DFT results

zinc blende magnesium selenide by GGA-PBEsol -> Poisson's ratio (Hill average) 0.358, longitudinal speed of sound in a polycrystal 4.558 km/s, transverse speed of sound in a polycrystal 2.144 km/s, elastic Debye temperature 242.0 K
SnSiO<sub>4</sub> (space group No. 65), in the SnGeO<sub>4</sub> lattice by GGA-PBE (remark: without LO-TO splitting) -> highest zone-center phonon 711 cm-1